Computed values

1. gas-phase reaction SiH3(OCH2CF3) → SiH3 + OCH2CF3: PBE0-D3(BJ) r(Si-O), leaving ligand, reactant geometry 1.655 Å, sum of Wiberg-Mayer bond orders to the leaving ligand 0.76, relaxed force constant of the bond that breaks 434 N/m, Bader fragment charge of the leaving ligand before dissociation -0.84 e, bond snapping energy (electronic, unrelaxed fragments) 459 kJ mol⁻¹
2. C15 Al2Sc, r2SCAN structure: LAK ⟨v_F⟩ 5.17 ×10⁵ m/s
3. Si, Se–vacancy pair, charge +1, spin 1/2, about Cs symmetry, nucleus: Si with 4 Si at 2.35 to 2.36 Å, 3.83 Å from the atom with the most spin, mean of 2 alike: DD-PBE0 on HSE06 geometries spin density integrated over the atom's Voronoi cell 0.037 electrons
4. Rh(111) with adsorbed CH3CNHCH: RPBE//rev-vdW-DF2 (remark: the same calculation in rev-vdW-DF2 missed its lab check) ΔE_f (vs. CH4(g), NH3(g), H2(g)) 3.94 eV
5. bare Ru(0001), O atom (in MoO2; bonded to Mo) of the adsorbed product of the step MoO2Cl* → MoO2* + Cl* (earlier: MoO2Cl2 dissociates at its bond to Cl), coverage 0.99 per nm²: r2SCAN ΔSCF on r2SCAN+rVV10 geometries (remark: not checked against measurements; the product may have lower forms) ΔBE(O 1s) vs. O bonded to Mo in MoO2Cl2(g) (adsorbate-free surface work function Φ added) -4.47 eV, initial-state contribution to the O 1s core-level shift relative to O bonded to Mo in gas-phase MoO2Cl2, with the work function of the adsorbate-free surface added -1.63 eV, O 1s BE shift due to final-state effects, referenced to O bound to Mo in MoO2Cl2 vapor (WF of the adsorbate-free surface added to the BE) -2.84 eV
6. MoO2Cl2 adsorbed on monolayer MoS2 (freestanding), coverage 0.72 per nm², intact: rev-vdW-DF2//r2SCAN+rVV10 (remark: not checked against measurements) binding energy to the surface (negative if bound) -0.38 eV
7. dissociation of MoOCl(NH2) into MoO(NH2) and Cl in the gas phase: PBE0-D3(BJ)//ωB97X-D3(BJ) (remark: not checked against measurements; a ground state's spin is unsure) dissociation energy at 0 K 4.40 eV
8. interstitial O2 in amorphous In-Zn-O (In:Zn = 1:1), at a site beside a void where it rests at charge 0 as a triplet O2 molecule, with O bonded to no metal, and O bonded to no metal: r2SCAN (remark: a learned potential made the glass; not checked against measurements, and a related check on crystals missed; one site in one model) E_CBM - E(0/−1) 0.26 eV
9. V_O near the a-Al2O3/a-InGa3Zn2O8 interface, 0.4 Å into the amorphous Al2O3 from interface 2, at a site bonded to 2 Al + 1 Ga + 1 In: HISS (remark: one site in one model; one charge is only metastable; a nearby site is lower; a lower state of another sort isn't counted; includes a wider rearrangement of the stack; not converged with the cell's size; a lower structure may be missing; the same calculation in HSE06 missed its lab check) (+2/0) charge transition level above the a-InGa3Zn2O8 VBM 4.44 eV
10. aminated monoclinic HfO2(001), with 3.8 bridging NH2 and 3.8 bridging OH per nm², recoil ejection of NH2 from the surface, kick along the outward normal to the group NH2 as a whole, which has 2 N-Hf bonds to the surface and whose N lies 0.82 Å below the highest atom, 1.06 nm² cell at 0 K: r2SCAN (remark: not checked against measurements) single-point removal energy of neutral NH2 with no geometry optimization 5.01 eV
11. the reaction CH2CC* → CH2C* + C* on Mo/N-terminated β-Mo2N(001): harmonic transition-state theory on optB88-vdW//rev-vdW-DF2 (remark: the same calculation in rev-vdW-DF2 missed its lab check on barriers; the program warned about an electronic state) base-10 logarithm of the forward reaction rate constant in s⁻¹ at 200 °C -3.3, base-10 logarithm of the forward reaction rate constant in s⁻¹ at 300 °C -0.3, base-10 logarithm of the forward reaction rate constant in s⁻¹ at 400 °C 1.9
12. non-crystalline In–Ga–Zn oxide with [In]:[Ga]:[Zn] = 10:1:1, O atom (bonded to 4 In; 2.60 Å from the defect) at an O vacancy holding one H (charge +1; as H on metal; the missing O was bonded to 4 In; nearest metals In at 2.2 Å, In at 2.2 Å, In at 2.5 Å, In at 3.1 Å and Zn at 3.4 Å): HSE06 on r2SCAN geometries (remark: such values missed their lab check; a learned potential made the glass; the sign means little, as η is near 1) nuclear quadrupole coupling constant C_Q of ¹⁷O 1.32 MHz
13. wurtzite ZnO with Mg on 33.3% of the cation sites, (0001) film at +2% biaxial strain, one quasi-random Zn32Mg16O48 cell, uniform polarization reversal through the layered hexagonal structure: r2SCAN+rVV10 P_sp (half the switching charge along c) 72.8 μC/cm², mean distance moved by the anions relative to the cations 1.052 Å, average effective charge carried by an anion during switching -2.05 e
14. am-SiO2 with a surface OH concentration of 4.1 per nm², Si atom (in Cl2Si; bonded to 2 Cl, and to O and Si of the surface) of reacted SiCl2 (inserted into a surface Si-O bond), coverage 0.69 per nm²: PBEsol ΔSCF on r2SCAN+rVV10 geometries (remark: its lab check passed, but had no case like this; one small patch, and a learned potential made the glass; the surface is metastable, as it has a lower form; other products may be lower) Si 2p3/2 core-level binding energy (CLBE, from the surface's pre-adsorption vacuum level, aligned to one measured peak) 108.30 eV, Si 2p3/2 core-level shift with respect to the substrate line -0.29 eV
15. InGaZnO4 in a low-density amorphous state at 5.53 g/cm³, Ga atom (bonded to 5 O; 3.90 Å from the defect) at interstitial H (charge -1; as a hydroxyl; nearest metals In at 2.5 Å, In at 2.7 Å, Ga at 2.9 Å, In at 3.0 Å and Ga at 3.0 Å): HSE06 on r2SCAN geometries (remark: such values missed their lab check; a learned potential made the glass; it may ionize in a larger cell; metals trap two of the electrons, and in HSE06 such forms are almost never as stable as charge +1) ⁷¹Ga quadrupole coupling C_Q (eQV_zz/h) -12.0 MHz
16. CoSi in P213, free-standing 1.1 nm thick (100) film, 20 atomic layers, both faces Co/Si-terminated and cut 0.87 Å above the next Co/Si layer, with 5.2 F atoms/nm² adsorbed in an ordered layer on the top face: r2SCAN (remark: not checked against measurements; magnetic here, unlike the bulk, perhaps spuriously) energy of adsorption per fluorine atom from 1/2 F2, negative when bound, neglecting zero-point vibrations -3.92 eV